Relaxed structures from a DFT study of these cases:
- N on O's site with added H near the interface of amorphous HfO2 on amorphous InGa3Zn2O8
- N on O's site near the interface of amorphous HfO2 on amorphous InGa3Zn2O8

They can include metastable forms and reference structures, such as a clean host or a free molecule. Learned potentials proposed many of the starting structures, and made any amorphous part.

A periodic cell (Ga30HHf40In10NO159Zn20, charge +6), relaxed in r2SCAN:
261
Lattice="11 0 0 0 11 0 0 0 25.96" pbc="T T T"
Ga 0.894 4.938 0.191
O 0.602 1.37 0.416
Ga 1.861 9.367 0.555
O 4.421 10.943 0.642
O 4.563 5.751 0.75
O 0.615 8.043 0.845
Zn 4.861 1.849 0.911
O 3.493 8.466 0.939
In 9.713 2.458 1.032
O 10.289 5.863 0.97
O 7.732 9.96 1.354
O 1.844 5.611 1.686
O 7.246 5.869 1.696
Zn 7.322 0.846 1.758
Zn 7.148 7.962 1.754
In 9.823 9.851 1.849
O 3.195 1.954 2.035
Zn 5.757 4.562 1.991
O 1.045 10.354 1.96
Ga 1.416 1.301 2.126
Zn 2.694 3.832 2.146
Ga 4.593 9.772 2.1
O 6.222 2.616 2.168
Ga 0.499 6.841 2.333
O 9.142 7.843 2.334
In 3.506 6.793 2.43
O 9.402 0.878 2.465
O 0.785 3.115 2.485
Ga 8.948 5.541 2.502
O 8.925 3.669 2.566
O 5.319 8.082 2.851
O 5.831 0.074 3.003
O 4.144 4.715 3.219
O 1.716 7.88 3.294
O 3.431 10.235 3.473
Zn 4.16 1.123 3.59
Zn 7.526 2.882 3.643
O 10.59 5.795 3.584
Ga 1.636 9.733 3.712
O 1.173 0.754 4.046
Ga 0.275 4.116 3.953
O 8.139 6.042 4.231
O 10.213 9.685 4.201
In 8.975 7.947 4.448
In 10.059 0.861 4.481
Ga 6.723 10.629 4.512
O 3.662 6.799 4.697
Ga 5.486 7.811 4.713
O 7.082 8.88 4.819
O 7.972 1.006 4.929
O 10.265 2.985 5.048
Ga 3.532 4.889 4.954
O 3.681 2.207 5.079
O 1.718 4.59 5.061
O 6.647 3.544 5.21
Ga 7.266 5.204 5.558
O 1.708 9.389 5.598
O 5.969 6.435 5.842
Ga 2.708 7.899 5.833
In 1.987 1.323 5.886
O 5.81 0.215 6.026
Zn 5.057 2.873 6.184
Zn 10.892 9.388 6.246
O 4.489 8.626 6.285
O 9.742 7.82 6.427
O 10.822 0.393 6.553
Ga 7.402 1.157 6.718
Ga 10.414 3.216 6.845
O 3.863 4.495 6.805
Zn 1.694 5.009 7.017
Ga 4.649 10.29 7.082
O 1.171 2.7 7.248
O 8.196 5.157 7.194
O 3.032 0.16 7.337
Ga 9.678 6.271 7.305
O 1.968 7.012 7.266
Zn 5.414 7.19 7.458
O 6.226 2.252 7.634
O 9.018 2.259 7.64
O 10.804 4.892 7.555
O 8.239 10.695 7.633
Ga 9.877 0.462 8.172
In 7.564 3.683 8.568
O 7.176 7.557 8.566
Ga 7.385 9.381 8.575
O 0.145 9.8 8.596
Ga 1.968 10.32 8.599
Ga 4.056 4.569 8.711
O 5.649 10.063 8.671
Zn 1.74 2.373 8.982
O 4.351 6.672 8.953
Ga 2.521 7.199 9.042
H 8.675 7.29 9.099
O 3.159 9.044 9.14
O 3.693 2.76 9.228
O 5.833 4.62 9.228
O 9.666 7.041 9.248
Zn 5.391 1.643 9.316
O 2.297 5.234 9.299
O 1.889 0.58 9.918
O 9.81 0.85 10.008
Ga 10.619 8.753 10.048
In 6.16 6.472 10.122
O 8.664 9.309 10.074
O 7.123 2.333 10.152
Ga 4.444 9.752 10.344
O 1.167 7.644 10.368
O 8.106 5.091 10.552
O 4.697 0.522 10.728
O 1.03 2.91 10.748
Ga 9.704 5.871 10.728
Ga 8.273 1.175 10.96
Ga 1.769 4.61 10.956
O 5.903 8.655 11.046
Zn 0.428 0.362 11.078
In 3.204 1.896 11.269
Ga 7.519 9.342 11.488
O 0.1 5.225 11.612
O 3.362 4.001 11.683
Zn 7.358 3.72 11.751
O 0.038 9.351 11.872
O 5.401 6.261 12
O 3.428 9.065 11.968
O 7.361 10.998 12.126
Ga 1.704 8.203 12.186
O 8.515 2.258 12.434
In 10.487 2.933 12.41
N 9.277 7.315 12.412
Ga 4.626 4.775 12.682
Zn 5.034 7.992 12.731
O 8.211 7.966 12.678
O 0.094 0.991 12.814
O 2.091 6.467 12.917
O 2.821 0.989 13.033
O 6.022 3.6 13.048
O 9.968 7.106 13.402
O 1.234 3.492 13.526
Zn 10.283 10.354 13.496
Zn 3.235 10.177 13.634
O 9.66 4.385 13.741
Hf 0.541 5.301 13.883
Hf 7.076 0.982 14.1
O 1.926 8.637 14.187
Hf 1.516 1.541 14.484
O 4.378 5.245 14.482
O 8.674 10.8 14.518
O 4.891 8.103 14.627
Hf 3.159 6.968 14.794
O 5.387 1.976 14.986
Hf 5.803 3.962 15.179
Zn 8.625 6.613 15.175
O 6.021 10.595 15.153
O 0.299 10.828 15.197
O 10.656 2.259 15.297
O 8.029 2.219 15.376
O 7.43 5.11 15.42
O 1.789 5.608 15.419
O 2.884 10.9 15.43
O 10.306 5.785 15.623
O 2.571 2.592 15.764
Hf 9.35 3.853 15.797
O 8.031 8.107 16.047
Hf 9.585 0.794 16.076
Hf 6.139 8.846 16.336
Hf 1.392 9.471 16.29
Hf 4.573 0.714 16.384
O 2.635 7.729 16.616
O 10.922 8.07 16.778
O 0.147 3.989 17.107
O 5.524 4 17.137
Hf 0.767 6.219 17.143
O 5.496 7.203 17.413
O 4.683 9.795 17.396
Hf 1.988 3.135 17.536
O 10.071 10.406 17.515
O 8.533 4.385 17.582
O 6.038 1.166 17.714
O 9.49 1.909 17.823
Hf 9.081 8.564 17.839
Hf 6.858 5.622 17.9
O 7.334 9.684 17.934
O 3.595 1.843 18.01
O 2.124 10.106 17.963
O 2.332 5.049 18.081
Hf 3.657 8.141 18.457
O 1.054 1.679 18.585
O 8.224 6.899 18.673
Hf 5.379 2.841 18.898
Hf 10.063 3.693 18.907
O 10.781 5.788 18.887
O 1.693 7.598 19.052
Hf 10.268 0.535 19.21
Hf 6.636 0.084 19.395
Hf 2.776 0.465 19.447
O 6.14 4.803 19.505
O 10.135 8.442 19.584
O 3.919 6.559 19.718
O 7.068 2.159 19.843
Hf 1.84 5.718 20.007
O 3.546 9.509 20.022
O 4.776 0.99 20.076
O 8.557 10.839 20.127
O 0.863 3.901 20.195
O 8.835 4.583 20.187
O 0.86 10.791 20.259
O 4.232 3.488 20.448
O 9.946 2.164 20.456
Hf 9.492 6.515 20.468
Hf 0.895 8.798 20.613
O 6.288 9.834 21.01
O 2.43 1.652 21.142
Hf 4.796 5.372 21.233
O 0.434 6.787 21.317
O 8.125 7.713 21.342
Hf 7.706 3.332 21.375
Hf 0.633 2.372 21.571
O 2.727 5.64 21.792
Hf 4.477 9.08 21.883
Hf 8.23 9.661 21.869
Hf 4.28 2.058 22.05
O 6.679 4.934 22.038
O 10.366 9.463 22.008
O 5.383 7.224 22.056
O 2.37 8.469 22.078
O 9.175 5.666 22.421
O 6.298 2.192 22.509
O 4.258 10.998 22.529
O 4.291 4.014 22.92
O 8.785 2.852 22.995
Hf 7.31 6.706 22.967
Hf 1.717 6.827 23.129
O 0.504 0.999 23.25
O 0.573 3.551 23.152
O 7.336 8.729 23.53
O 8.771 10.813 23.526
Hf 10.761 10.214 23.815
Hf 9.704 4.451 23.934
O 0.442 8.265 24.03
O 4.316 8.943 24.024
O 3.237 1.776 24.065
Hf 7.174 2.205 24.418
O 3.165 6.371 24.438
O 0.373 5.846 24.525
O 5.859 5.975 24.493
O 6.125 0.339 24.647
Hf 3.979 10.888 24.561
Hf 1.327 2.222 24.709
O 8.598 6.492 24.7
Hf 4.203 4.501 24.811
O 1.955 10.37 24.994
O 8.142 3.883 25.173
Hf 7.559 10.008 25.181
O 5.508 3.037 25.411
Hf 10.246 7.409 25.425
Hf 4.706 7.485 25.367
O 9.671 9.445 25.546
O 10.76 3.542 25.55
O 2.409 3.847 25.634
Zn 7.273 5.474 25.799
O 8.229 1.235 25.909
O 6.366 8.401 25.949

A periodic cell (Ga30HHf40In10NO159Zn20, charge +6), relaxed in r2SCAN:
261
Lattice="11 0 0 0 11 0 0 0 25.96" pbc="T T T"
Ga 0.889 4.94 0.208
O 0.6 1.398 0.429
Ga 1.847 9.38 0.556
O 4.399 10.96 0.638
O 4.547 5.755 0.755
O 0.634 8.024 0.813
Zn 4.846 1.866 0.937
O 3.481 8.479 0.928
In 9.695 2.466 1.034
O 10.279 5.865 0.972
O 7.724 9.969 1.363
O 1.837 5.607 1.702
O 7.235 5.883 1.707
Zn 7.307 0.857 1.77
Zn 7.147 7.973 1.77
In 9.81 9.865 1.871
O 1.018 10.366 1.942
Zn 5.744 4.585 2.034
Ga 1.406 1.323 2.141
O 3.188 1.972 2.052
Ga 4.572 9.779 2.094
O 6.216 2.634 2.171
Zn 2.693 3.846 2.259
Ga 0.475 6.848 2.325
O 9.155 7.847 2.336
In 3.475 6.817 2.434
O 9.386 0.895 2.467
O 0.793 3.142 2.522
Ga 8.938 5.544 2.516
O 8.908 3.678 2.551
O 5.307 8.091 2.827
O 5.809 0.071 2.999
O 4.144 4.758 3.274
O 1.676 7.899 3.272
O 3.389 10.217 3.453
Zn 4.121 1.084 3.609
Zn 7.536 2.88 3.646
O 10.583 5.803 3.591
Ga 1.575 9.74 3.712
O 1.162 0.764 4.038
Ga 0.296 4.147 3.998
O 8.134 6.055 4.234
O 10.245 9.688 4.178
In 10.06 0.866 4.488
In 9.02 7.934 4.471
Ga 6.728 10.615 4.494
O 3.623 6.878 4.683
Ga 5.488 7.823 4.684
O 7.097 8.863 4.774
O 7.974 0.997 4.906
O 10.269 2.994 5.047
Ga 3.552 4.993 5.023
O 3.657 2.149 5.096
O 1.733 4.648 5.113
O 6.689 3.537 5.221
Ga 7.262 5.22 5.561
O 1.691 9.429 5.603
O 5.879 6.38 5.758
In 1.958 1.301 5.91
Ga 2.722 7.972 5.853
O 5.827 0.194 6.01
Zn 5.056 2.873 6.126
O 4.51 8.654 6.286
Zn 10.9 9.367 6.328
O 9.703 7.852 6.469
O 10.84 0.388 6.554
Ga 7.403 1.147 6.7
Ga 10.391 3.267 6.844
O 3.951 4.484 6.805
Zn 1.59 5.104 7.055
Ga 4.681 10.306 7.112
O 1.142 2.719 7.25
O 8.087 5.227 7.25
O 2.008 7.07 7.284
O 3.049 0.163 7.361
Zn 5.398 7.182 7.402
O 10.695 4.954 7.515
Ga 9.534 6.39 7.521
O 6.203 2.239 7.592
O 9.009 2.265 7.617
O 8.271 10.697 7.6
Ga 9.888 0.486 8.156
O 7.036 7.595 8.442
In 7.523 3.661 8.515
Ga 7.429 9.362 8.541
O 0.217 9.761 8.598
Ga 2.026 10.285 8.63
Ga 4.089 4.537 8.704
O 5.715 10.198 8.697
Zn 1.786 2.309 8.935
O 4.387 6.587 8.932
Ga 2.608 7.196 9.048
O 3.283 9.045 9.127
O 3.712 2.722 9.228
O 2.288 5.204 9.214
Zn 5.397 1.531 9.264
O 9.927 7.016 9.292
O 5.83 4.527 9.39
O 1.932 0.547 9.952
O 9.884 0.861 9.989
Ga 10.675 8.615 9.976
O 8.685 9.323 10.022
O 7.14 2.219 10.055
In 6.244 6.474 10.063
O 1.345 7.651 10.405
Ga 4.508 9.774 10.368
O 8.129 5.071 10.533
Ga 9.738 5.845 10.635
O 1.071 2.91 10.683
O 4.737 0.532 10.803
Ga 8.322 1.138 10.914
Ga 1.767 4.625 10.874
Zn 0.453 0.207 11.066
O 5.943 8.663 11.053
In 3.23 1.913 11.26
Ga 7.572 9.34 11.442
Zn 7.2 3.617 11.529
O 0.103 5.188 11.614
O 3.325 4.036 11.689
O 0.05 9.282 11.852
O 5.446 6.27 11.956
O 3.484 9.072 12.007
O 7.441 10.99 12.133
In 10.557 2.863 12.208
Ga 1.762 8.203 12.194
O 8.562 2.331 12.299
N 9.291 7.311 12.42
Ga 4.645 4.797 12.63
Zn 5.089 7.978 12.735
O 8.282 8.031 12.702
O 0.098 0.94 12.786
O 2.821 1.017 13.031
O 6.013 3.579 12.98
O 2.104 6.459 12.959
O 9.951 7.025 13.422
O 1.152 3.461 13.519
H 8.753 4.55 13.485
Zn 10.274 10.309 13.471
Zn 3.264 10.205 13.619
O 9.644 4.241 13.694
Hf 0.59 5.294 13.86
Hf 7.079 0.93 14.089
O 1.962 8.629 14.204
Hf 1.495 1.514 14.47
O 4.425 5.244 14.455
O 8.675 10.756 14.524
O 4.923 8.074 14.645
Hf 3.187 6.955 14.804
O 5.406 1.98 14.973
Hf 5.851 3.952 15.127
O 6.005 10.587 15.144
O 7.577 4.989 15.173
Zn 8.661 6.604 15.232
O 0.289 10.79 15.18
O 10.686 2.238 15.347
O 8.05 2.174 15.354
O 1.81 5.574 15.415
O 2.881 10.893 15.421
O 10.324 5.699 15.571
O 2.575 2.573 15.739
Hf 9.342 3.792 15.906
Hf 9.591 0.766 16.063
O 7.994 8.049 16.1
Hf 1.404 9.449 16.268
Hf 4.558 0.736 16.373
Hf 6.12 8.851 16.35
O 2.627 7.703 16.625
O 10.9 8.048 16.758
O 0.133 4.005 17.143
O 5.615 4.047 17.106
Hf 0.764 6.204 17.137
O 4.669 9.811 17.396
Hf 1.975 3.132 17.503
O 5.47 7.221 17.452
O 10.054 10.415 17.526
O 8.492 4.446 17.582
O 6.024 1.181 17.703
O 9.479 1.96 17.791
Hf 9.075 8.572 17.861
O 7.328 9.7 17.928
O 2.117 10.105 17.946
O 3.592 1.871 17.998
Hf 6.812 5.672 17.99
O 2.32 5.039 18.085
Hf 3.63 8.155 18.474
O 1.051 1.687 18.567
O 8.203 6.93 18.724
Hf 5.367 2.855 18.89
O 10.764 5.807 18.888
Hf 10.063 3.724 18.952
O 1.675 7.607 19.054
Hf 10.255 0.564 19.201
Hf 6.623 0.098 19.393
Hf 2.761 0.478 19.439
O 6.102 4.825 19.55
O 10.13 8.453 19.593
O 3.892 6.57 19.735
O 7.048 2.182 19.835
Hf 1.827 5.731 20.014
O 3.513 9.525 20.03
O 4.761 1 20.059
O 8.548 10.859 20.12
O 0.83 3.919 20.213
O 8.802 4.606 20.189
O 0.839 10.807 20.243
O 9.934 2.18 20.453
O 4.226 3.492 20.452
Hf 9.483 6.536 20.494
Hf 0.888 8.816 20.627
O 6.276 9.848 21.003
O 2.413 1.664 21.132
Hf 4.767 5.38 21.275
O 0.426 6.803 21.32
Hf 7.678 3.347 21.392
O 8.118 7.732 21.358
Hf 0.617 2.372 21.59
O 2.7 5.637 21.804
Hf 4.461 9.091 21.894
Hf 8.219 9.681 21.876
O 10.358 9.485 22.005
Hf 4.261 2.068 22.057
O 6.662 4.945 22.062
O 5.37 7.235 22.061
O 2.361 8.475 22.086
O 9.165 5.678 22.425
O 4.247 0.009 22.525
O 6.282 2.198 22.506
O 4.277 4.024 22.932
O 8.768 2.866 22.995
Hf 7.301 6.721 22.985
Hf 1.7 6.832 23.146
O 0.556 3.562 23.155
O 0.489 1.01 23.251
O 7.33 8.744 23.535
O 8.764 10.826 23.53
Hf 10.752 10.222 23.825
Hf 9.687 4.464 23.95
O 0.414 8.268 24.017
O 4.309 8.956 24.026
O 3.219 1.781 24.053
Hf 7.152 2.209 24.427
O 3.161 6.389 24.437
O 0.362 5.852 24.532
O 5.852 5.989 24.502
O 6.111 0.343 24.643
Hf 3.965 10.9 24.566
Hf 1.317 2.239 24.718
O 8.587 6.483 24.706
Hf 4.192 4.514 24.833
O 1.933 10.378 24.985
O 8.126 3.883 25.183
Hf 7.55 10.023 25.194
O 5.489 3.036 25.409
Hf 10.234 7.417 25.433
Hf 4.7 7.499 25.378
O 10.744 3.552 25.554
O 2.39 3.863 25.604
O 9.664 9.454 25.55
Zn 7.258 5.472 25.817
O 8.21 1.234 25.908
O 6.362 8.414 25.951

A periodic cell (Ga30HHf40In10NO159Zn20, charge +5, net moment 1 μB), relaxed in r2SCAN:
261
Lattice="11 0 0 0 11 0 0 0 25.96" pbc="T T T"
Ga 0.896 4.94 0.195
O 0.614 1.404 0.432
Ga 1.851 9.385 0.558
O 4.4 10.96 0.642
O 4.553 5.758 0.754
O 0.625 8.04 0.82
Zn 4.853 1.865 0.941
O 3.483 8.478 0.927
In 9.714 2.466 1.046
O 10.29 5.87 0.964
O 7.728 9.974 1.358
O 1.847 5.606 1.687
O 7.232 5.88 1.712
Zn 7.316 0.859 1.775
Zn 7.145 7.977 1.777
In 9.811 9.855 1.874
O 1.024 10.372 1.942
Zn 5.746 4.58 2.033
Ga 1.414 1.319 2.149
O 3.195 1.974 2.06
Ga 4.567 9.782 2.102
O 6.228 2.63 2.17
Zn 2.694 3.847 2.259
Ga 0.489 6.84 2.317
O 9.134 7.833 2.344
In 3.484 6.817 2.437
O 9.386 0.895 2.476
O 0.797 3.14 2.524
O 8.916 3.692 2.545
Ga 8.94 5.563 2.522
O 5.309 8.096 2.833
O 5.809 0.07 3.011
O 4.144 4.759 3.274
O 1.688 7.892 3.262
O 3.377 10.213 3.456
Zn 4.118 1.077 3.622
Zn 7.552 2.892 3.645
O 10.594 5.803 3.584
Ga 1.551 9.73 3.719
O 1.163 0.764 4.046
Ga 0.295 4.143 4.002
O 10.27 9.676 4.135
O 8.151 6.056 4.25
In 10.061 0.845 4.503
In 9.04 7.935 4.488
Ga 6.728 10.624 4.512
O 3.633 6.88 4.689
Ga 5.501 7.83 4.691
O 7.11 8.871 4.767
O 7.98 0.993 4.93
O 10.263 2.985 5.04
Ga 3.554 4.994 5.026
O 3.662 2.136 5.112
O 1.735 4.649 5.111
O 6.681 3.553 5.2
Ga 7.272 5.222 5.577
O 1.679 9.415 5.605
O 5.898 6.395 5.766
In 1.96 1.285 5.921
Ga 2.737 7.978 5.862
O 5.828 0.2 6.028
Zn 5.066 2.875 6.131
O 4.521 8.662 6.289
Zn 10.929 9.337 6.428
O 9.708 7.844 6.487
O 10.826 0.364 6.566
Ga 7.408 1.147 6.729
Ga 10.385 3.269 6.837
O 3.96 4.484 6.798
Zn 1.585 5.125 7.054
Ga 4.683 10.307 7.132
O 1.129 2.706 7.241
O 8.076 5.23 7.27
O 2.008 7.087 7.29
O 3.037 0.139 7.369
Zn 5.42 7.192 7.413
O 10.692 4.964 7.467
O 6.217 2.264 7.599
O 9.013 2.268 7.624
Ga 9.525 6.391 7.566
O 8.261 10.697 7.642
Ga 9.879 0.498 8.175
O 7.03 7.609 8.484
In 7.543 3.674 8.57
Ga 7.422 9.379 8.624
O 0.22 9.739 8.609
Ga 4.079 4.532 8.703
O 5.711 10.226 8.715
Ga 2.029 10.267 8.661
Zn 1.764 2.303 8.933
O 4.38 6.574 8.909
Ga 2.609 7.195 9.059
O 3.303 9.042 9.145
O 3.696 2.715 9.212
O 2.275 5.196 9.199
Zn 5.394 1.536 9.265
O 9.911 6.999 9.326
O 5.806 4.51 9.418
O 1.927 0.548 9.955
O 9.874 0.868 10.006
Ga 10.656 8.606 10.011
O 7.144 2.17 10.062
In 6.214 6.47 10.088
O 8.69 9.338 10.08
O 1.348 7.655 10.405
Ga 4.52 9.79 10.397
O 8.131 4.974 10.475
O 1.023 2.891 10.667
O 4.73 0.555 10.819
Ga 1.713 4.609 10.847
Ga 9.652 5.907 10.753
Ga 8.299 1.069 10.943
Zn 0.452 0.24 11.087
O 5.942 8.68 11.053
In 3.213 1.92 11.251
Zn 7.165 3.572 11.522
O 0.086 5.168 11.608
Ga 7.617 9.226 11.552
O 3.267 4.027 11.685
O 0.099 9.329 11.847
O 5.283 6.304 11.911
O 3.474 9.113 12.023
In 10.496 2.883 12.208
Ga 1.755 8.229 12.192
O 7.442 10.918 12.165
N 9.291 7.176 12.3
O 8.496 2.266 12.351
Ga 4.572 4.817 12.627
O 8.095 7.731 12.59
Zn 5.082 8.01 12.739
O 0.054 0.969 12.8
O 2.781 1.05 13.028
O 5.987 3.655 12.968
O 2.097 6.502 12.962
H 8.69 4.583 13.449
O 9.992 7.046 13.402
O 1.08 3.503 13.518
Zn 10.302 10.29 13.485
Zn 3.236 10.249 13.625
O 9.573 4.267 13.674
Hf 0.527 5.369 13.831
Hf 7.127 0.925 14.081
O 1.972 8.67 14.229
Hf 1.465 1.585 14.46
O 4.391 5.248 14.46
O 8.699 10.739 14.552
O 4.936 8.071 14.651
Hf 3.175 6.97 14.796
O 5.43 1.976 14.941
Zn 8.671 6.681 14.99
Hf 5.839 3.966 15.105
O 6.036 10.58 15.149
O 7.54 5.038 15.235
O 0.309 10.832 15.189
O 8.061 2.179 15.362
O 10.662 2.271 15.356
O 1.775 5.615 15.389
O 2.903 10.934 15.438
O 10.294 5.711 15.582
O 2.542 2.646 15.722
Hf 9.33 3.836 15.894
Hf 9.6 0.782 16.078
O 7.986 7.969 16.118
Hf 6.141 8.831 16.334
Hf 1.415 9.467 16.258
Hf 4.61 0.717 16.351
O 2.635 7.712 16.627
O 10.917 8.056 16.746
O 0.133 4.002 17.148
O 5.599 4.036 17.087
Hf 0.75 6.198 17.113
O 4.706 9.813 17.4
Hf 1.987 3.137 17.508
O 5.466 7.224 17.452
O 10.076 10.4 17.523
O 8.498 4.405 17.606
O 6.06 1.19 17.697
O 9.489 1.929 17.827
Hf 9.089 8.547 17.834
Hf 6.837 5.674 17.925
O 7.36 9.695 17.914
O 2.153 10.086 17.948
O 3.612 1.868 17.971
O 2.321 5.053 18.068
Hf 3.642 8.164 18.457
O 1.07 1.668 18.559
O 8.214 6.913 18.726
Hf 5.389 2.861 18.866
Hf 10.072 3.704 18.948
O 10.773 5.805 18.891
O 1.684 7.619 19.064
Hf 10.269 0.538 19.206
Hf 6.638 0.094 19.376
Hf 2.783 0.473 19.417
O 6.119 4.838 19.503
O 10.131 8.453 19.587
O 3.893 6.566 19.722
O 7.061 2.182 19.837
O 4.777 0.998 20.045
Hf 1.831 5.737 19.996
O 3.543 9.525 20.029
O 8.553 10.86 20.126
O 0.856 3.909 20.198
O 8.832 4.59 20.209
O 0.867 10.797 20.243
O 4.251 3.491 20.438
O 9.961 2.162 20.461
Hf 9.486 6.531 20.483
Hf 0.893 8.81 20.619
O 6.285 9.845 20.994
O 2.435 1.658 21.123
Hf 4.777 5.383 21.239
O 0.428 6.798 21.321
Hf 7.686 3.342 21.388
O 8.126 7.732 21.359
Hf 0.642 2.371 21.578
O 2.709 5.636 21.789
Hf 4.474 9.093 21.884
Hf 8.22 9.68 21.87
Hf 4.277 2.066 22.042
O 6.667 4.948 22.039
O 10.359 9.488 22.002
O 5.375 7.234 22.052
O 2.37 8.475 22.081
O 9.164 5.683 22.433
O 4.266 0.01 22.526
O 6.293 2.195 22.512
O 4.285 4.021 22.919
O 8.776 2.861 22.995
Hf 7.301 6.72 22.979
Hf 1.71 6.831 23.131
O 0.5 1.006 23.247
O 0.562 3.557 23.151
O 7.32 8.746 23.529
O 8.765 10.824 23.529
Hf 10.755 10.222 23.818
Hf 9.695 4.459 23.94
O 3.226 1.779 24.048
O 0.427 8.271 24.014
O 4.313 8.956 24.027
Hf 7.162 2.213 24.43
O 3.166 6.386 24.431
O 0.368 5.851 24.521
O 5.854 5.987 24.496
Hf 3.974 10.901 24.564
O 6.119 0.344 24.654
Hf 1.324 2.235 24.713
O 8.584 6.506 24.709
Hf 4.2 4.512 24.816
O 1.942 10.382 24.987
O 8.122 3.901 25.163
Hf 7.555 10.018 25.19
O 5.492 3.036 25.41
Hf 10.243 7.417 25.423
Hf 4.702 7.498 25.377
O 9.666 9.453 25.546
O 10.747 3.551 25.551
O 2.397 3.862 25.591
Zn 7.263 5.487 25.818
O 8.225 1.247 25.91
O 6.366 8.409 25.953
